First-principles data

thorium monotelluride (P-6m2, #187), (11-20) surface plane by r2SCAN+rVV10 -> work function φ 3.41 eV
PtCu (Pm-3m), (100) surface by r²SCAN -> work function φ 5.00 eV
Cu4KSe3 (P4/mmm, #123), (001) surface plane by GGA-PBE -> work function φ 2.01 eV
BaPPt (P213, #198), (100) surface plane by r²SCAN -> work function φ 2.98 eV